TASK gives O_i near the a-HfO₂/a-InGaZn₄O₇ interface (host a-InGaZn₄O₇, depth from interface 1: 0.5 Å, bonded neighbors: 2 O at q = +2, 2 Hf and 1 Zn at q = -2) (remark: one site in one model; the defect moves or rebonds away from this site; its depth differs with its charge; the same calculation in HSE06 missed its lab check) a Hubbard U of the defect level, U_eff, with q = +1 as the middle charge state of -0.79 eV and a Hubbard U of the defect level, U_eff, with q = 0 as the middle charge state of 1.22 eV.

r²SCAN predicts that an O atom (bonded to 4 In; 3.83 Å from the defect) at interstitial H (charge -1; as a hydroxyl; nearest metals In at 2.4 Å, Ga at 2.5 Å, In at 2.5 Å, In at 2.6 Å and Zn at 2.7 Å) in a-InGaZnO (In:Ga:Zn = 4:1:1) (remark: not checked against measurements; a learned potential made the glass; it may ionize in a larger cell; metals trap two of the electrons, and in HSE06 such forms are almost never as stable as charge +1; includes a lasting rearrangement of the glass; without the cell's charged background, about 0.2 eV higher per unit of positive charge; with the core hole its sign may differ) has an O 1s binding energy shift in the initial-state approximation, relative to the O mean in the pristine film of 0.18 eV and an initial-state O 1s core-level shift (CLS) from the same atom's binding energy in the pristine structure of 0.01 eV.

PBEsol on HSE06 geometries gives Fe on Mg's site in MgO (Fm-3m) (charge +2, spin 2, about D4h symmetry, nucleus: Mg with 6 O at 2.06 to 2.16 Å, 4.25 Å from the atom with the most spin, mean of 2 alike) (remark: the isotropic part lacks core polarization) an isotropic HFCC of magnesium-25 of -0.62 MHz and an axial component b of the ²⁵Mg hyperfine tensor (A∥ = A_iso + 2b) of -0.14 MHz.

LAK on r²SCAN geometries gives an O atom (bonded to 2 In and 2 Zn; 3.50 Å from the defect) at an O vacancy holding two H (charge 0; as two H on metals; the missing O was bonded to 1 In and 3 Zn; nearest metals Zn at 1.8 Å, In at 1.8 Å, Zn at 2.2 Å, Zn at 2.7 Å and In at 3.2 Å) in non-crystalline In-Zn oxide of metal composition In:Zn = 1:2 (remark: such values missed their lab check; a learned potential made the glass) a ¹⁷O C_Q of -3.11 MHz.